{"compound": "wurtzite GaN", "space_group": "P63mc", "system": "As on N's site next to P on N's site, charge +1, C1 symmetry", "method": "HSE06 at r2SCAN's lattice", "mean P–Ga distance (defect P to 4 Ga neighbours) [Å]": 2.237}